CaAg$_{11}$Zn [P$\bar{1}$] was studied in hybrid DFT (HSE06), where its density of states within about 0.4 eV of the Fermi level equals 0.269 states/eV per atom.

Within DFT (PBEsol), Ti$_{4}$AlSiN$_{2}$ [P$\bar{6}$m2] is found to have a density of states within about 0.4 eV of the Fermi level of 0.440 states/eV per atom.

Within DFT (PBEsol), neutral interstitial H ($\mathrm{H_{i}}$) in Nb$_{2}$Mo$_{3}$ [P4/mmm] (supercell of 40 atoms) is found to have a density of states within about 0.4 eV of the Fermi level of 0.572 states/eV per atom.

Within DFT (r2SCAN), Hg at the Al position ($\mathrm{Hg_{Al}}$) in CsCl-type PdAl (substitution level 1/16) is found to have a density of states within about 0.4 eV of the Fermi level of 0.313 states/eV per atom.

Within HISS, a neutral Ca interstitial ($\mathrm{Ca_{i}}$) in Ca$_{3}$Mg$_{3}$In$_{8}$ [C2/m] (supercell of 28 atoms) is found to have a density of states within about 0.4 eV of the Fermi level of 0.307 states/eV per atom.

Within rVV10, a neutral Ta interstitial ($\mathrm{Ta_{i}}$) in TaNiTe$_{2}$ [Pmna] (supercell of 32 atoms) is found to have a density of states within about 0.4 eV of the Fermi level of 0.510 states/eV per atom.

P at the Te position ($\mathrm{P_{Te}}$) in Ag$_{2}$Te$_{2}$Se [P$\bar{1}$] (substitution level 1/14) was studied in DFT (PBEsol), where its density of states within about 0.4 eV of the Fermi level equals 0.487 states/eV per atom.

A neutral Hf-on-Ti antisite in HfZr2TiN4 [I-4m2] (32-atom cell) was studied in DFT-LDA, where its density of states within about 0.4 eV of the Fermi level equals 0.362 states/eV per atom.

Hf at the Sr position ($\mathrm{Hf_{Sr}}$) in SrZn$_{4}$Ge$_{3}$ [P4/mmm] (doped with 12.5% hafnium) was studied in DFT (PBEsol), where its density of states within about 0.4 eV of the Fermi level equals 0.238 states/eV per atom.

A neutral In vacancy defect ($\mathrm{v_{In}}$) (site 3 of 4) in La$_{3}$PdIn$_{11}$ [P4/mmm] (supercell of 30 atoms) was studied in DFT (r2SCAN), where its density of states within about 0.4 eV of the Fermi level equals 0.432 states/eV per atom.

Within r²SCAN-L, a neutral Si vacancy defect ($\mathrm{v_{Si}}$) in PdNi$_{3}$GeSi$_{3}$ [R3] (supercell of 32 atoms) (remark: doubtful: the average over energy may be far from the value at the Fermi level itself, and can even change the other way) is found to have a density of states within about 0.4 eV of the Fermi level of 0.392 states/eV per atom.

Within DFT (r2SCAN), TiPd$_{7}$ [C2/m] is found to have a density of states within about 0.4 eV of the Fermi level of 0.815 states/eV per atom.

A neutral Zn-on-Cu antisite defect ($\mathrm{Zn_{Cu}}$) (site 2 of 3) in Cu$_{5}$Zn$_{6}$ [Immm] (supercell of 33 atoms) was studied in vdW-DF3-opt1, where its density of states within about 0.4 eV of the Fermi level equals 0.267 states/eV per atom.

A neutral P vacancy defect ($\mathrm{v_{P}}$) (4-fold site) in Ca$_{2}$ScRh$_{7}$P$_{3}$ [I$\bar{4}$m2] (supercell of 26 atoms) was studied in hybrid DFT (HSE06), where its density of states within about 0.4 eV of the Fermi level equals 0.483 states/eV per atom.

Within WC, Li at a substitutional site ($\mathrm{Li_{Al}}$) in hexagonal close-packed Al (doped with 2.78% lithium) (remark: doubtful) is found to have a density of states within about 0.4 eV of the Fermi level of 0.375 states/eV per atom.

Within DFT-LDA, Sn substituting for Ni (4-fold site) in CuNi5Se8 [F-43m] (5% Sn) is found to have a density of states within about 0.4 eV of the Fermi level of 0.664 states/eV per atom.

Within DFT-LDA, Mn at the Cu position ($\mathrm{Mn_{Cu}}$) (site 1 of 4) in Cu$_{10}$Sn$_{3}$ [P6$_{3}$/m] (substitution level 1/20) is found to have a density of states within about 0.4 eV of the Fermi level of 0.294 states/eV per atom, a spin polarisation near the Fermi level of -23.07 %, a net spin moment of the cell of 3.658 μB and a largest spin moment on one atom of 3.355 μB.

1T-NbS2 [P-3m1] was studied in GFN1-xTB (tight binding) (remark: doubtful: it relaxed to a cell whose proportions differ from the given one's by over 8%), where its density of states within about 0.4 eV of the Fermi level equals 0.939 states/eV per atom.

YbFe$_{2}$ [P6$_{3}$/mmc] was studied in LDA (VWN), where its density of states within about 0.4 eV of the Fermi level equals 3.303 states/eV per atom and its largest spin moment on one atom equals 0.000 μB.

Within BEEF-vdW, a neutral F vacancy (site 1 of 3) in AgCu4F8 [C2/m] (26-atom cell) (remark: doubtful: the average over energy may be far from the value at the Fermi level itself, and can even change the other way) is found to have a density of states within about 0.4 eV of the Fermi level of 0.389 states/eV per atom and a spin polarisation near the Fermi level of -72.04 %.

Within DFT-LDA, a neutral La-on-Mg antisite defect ($\mathrm{La_{Mg}}$) in MgLaPt$_{4}$Al$_{2}$ [R$\bar{3}$m] (supercell of 32 atoms) is found to have a density of states within about 0.4 eV of the Fermi level of 0.416 states/eV per atom.

Lu substituting for V in A15 V3Ge [Pm-3n] (1 in 24) was studied in DFT (r2SCAN), where its density of states within about 0.4 eV of the Fermi level equals 1.096 states/eV per atom.

Cd at the Al position ($\mathrm{Cd_{Al}}$) (6-fold site) in Y$_{3}$Ag$_{2}$Al$_{7}$ [C2/m] (substitution level 1/21) was studied in DFT (r2SCAN), where its density of states within about 0.4 eV of the Fermi level equals 0.365 states/eV per atom.

Within DFT (r2SCAN), Cs$_{2}$AgPbBr$_{5}$Cl [I4mm] is found to have a density of states within about 0.4 eV of the Fermi level of 0.165 states/eV per atom, a shear modulus (Hill average) of 10.68 GPa, a Young's modulus (Hill average) of 28.23 GPa, a highest zone-centre vibration of the computed cell of 199.3 cm⁻¹, an energy of mixing from Cs2AgPbCl6 and Cs2AgPbBr6 in the I4/m structure of 2.415 meV/atom and a Poisson's ratio (Hill average) of 0.322.